Computed values

compound; symmetry; system; functional; remark; result
amorphous Ga-Zn oxide (Ga:Zn = 1:5); -; Zn atom (bonded to 4 O at 1.93 to 2.06 Å) (the lower in coupling of 2 such), defect-free, quenched sample 1; LAK on r2SCAN geometries; "such values missed their lab check; a learned potential made the glass"; nuclear quadrupole coupling constant C_Q of ⁶⁷Zn -15.0 MHz
adsorbate-free Ir(111); -; O atom (bonded to Ru) of intact adsorbed RuO4, coverage 0.98 per nm²; r2SCAN ΔSCF on r2SCAN+rVV10 geometries; "not checked against measurements; at best metastable, as a reacted form is lower"; "O 1s XPS chemical shift referenced to O bonded to Ru in the free RuO₄ molecule after addition of the adsorbate-free surface's work function -4.65 eV; initial-state contribution to the O 1s core-level shift relative to O bonded to Ru in gas-phase RuO₄, with the work function of the adsorbate-free surface added -0.94 eV; final-state relaxation contribution to the O 1s chemical shift from oxygen bonded to ruthenium in the free RuO₄ molecule, vacuum-referenced by adding the adsorbate-free surface's work function -3.71 eV"
alpha-quartz SiO₂; P3₂21; P on the Si site neighboring B on the Si site, charge -1, spin 1/2, about C1 symmetry, nucleus: O with 1 Si at 1.60 Å and 1 P at 1.75 Å, 1.75 Å from the atom with the most spin; r2SCAN on HSE06 geometries; "this charge is never the stable one; in a test radical the isotropic part was over 25% off the all-electron value"; "¹⁷O Fermi contact term -194 MHz; anisotropic ¹⁷O hyperfine coupling constant b (A∥ = a + 2b) -28.1 MHz"
bare W(110); -; "reaction C2H3O2* + H2O → AcOH + OH* at a full inhibitor layer of acetic acid (bound by AcOH → C2H3O2* + ½ H2; 7.4 per nm²), 1.48 nm² cell, gas at 10 Pa"; transition-state theory on rev-vdW-DF2//r2SCAN+rVV10; "r2SCAN+rVV10 missed its lab check on layers' densities and losses; a higher saddle may lie on the way; an unconfirmed saddle; an upper limit; the loss may only thin the layer"; "log10(net TOF / s⁻¹) at 150 °C, without competing reactions -26.2; log10(net TOF / s⁻¹) at 250 °C, without competing reactions -21.2; log10(net TOF / s⁻¹) at 350 °C, without competing reactions -17.8; log10(net TOF / s⁻¹) at 450 °C, without competing reactions -15.3"